Simulation summary

formula & space group & system & functional & ΔE_f [eV] \\
\hline
ordered Sn0.25Ge0.625Si0.125 & R3m & neutral germanium-on-tin antisite defect (Ge(Sn)) (next to 4 Ge), 32-atom cell, from the pure elements & r2SCAN & -0.13 \\